Computed values

Compound	Space group	Theory	Remark	Mixing energy relative to Mg2LaPt2 and Ca2LaPt2 in the I4/mmm structure [meV atom⁻¹]
Ca-Mg-La-Pt compound CaMgLaPt2	F222	SevenNet-l3i5 (machine-learned potential)	-	11.91
Ca-Mg-La-Pt compound CaMg3La2Pt4	C222	vdW-DF-C09	doubtful: it includes the strain energy of another functional's geometry	6.851